At the DFT-r2SCAN level, monoclinic CoRh6Zn (C2/m) shows a logarithmic volume derivative of the magnetic moment of 0.98 and a K of 242 GPa. At the DFT-r2SCAN level, orthorhombic Zr5Ga2Sb2 (Cmce) shows a principal EFG component Vzz at the Ga site of 3.55 ×10²¹ V/m², a Ga quadrupolar asymmetry parameter ηQ of 0.03, a Ga quadrupolar coupling magnitude of 14.7 MHz, a highest NQR transition frequency for Ga of 7.33 MHz, a principal EFG component Vzz at the Sb site of 6.60 ×10²¹ V/m² and a Sb quadrupolar asymmetry parameter ηQ of 0.68. At the DFT-r2SCAN level, Ti4As3 (I-43d) shows an Im ε_inter at ħω = 3 eV of 11 and an Im ε_inter at ħω = 5 eV of 10. At the r²SCAN+rVV10 level, triclinic C10H13BiCl2O2 (P-1) shows an effective mass of electrons of 7.70 m0. At the r²SCAN + spin-orbit coupling level, triclinic Ca2As2O7 (P-1) shows a valence-band spin splitting of 0.00 meV, a valence-band spin-splitting strength αv of 0.00 eV Å, a spin splitting ΔCB of 0.00 meV and a SOC-induced spin-splitting parameter α (conduction band) of 0.00 eV Å. At the DFT-r2SCAN level, Ni8Pt (I4/mmm) shows an E_form of -0.03 eV/atom. According to DFT-r2SCAN, rhombohedral InAlO3 (R-3) has a formation energy relative to the convex hull of 60 meV/atom, an E_coh of 5.42 eV/atom and a theoretical density of 6.00 g/cm^3. According to r²SCAN+rVV10, hexagonal PuI2 (P6_3mc) has a Bader volume averaged over Pu sites of 24.5 Å3 and a Bader volume averaged over I sites of 45.5 Å3.